First-principles data

PBEsol predicts that hexagonal strontium nickel silicide (SrNi3Si2) (P6/mmm) has a ΔHf of -0.5 eV/atom.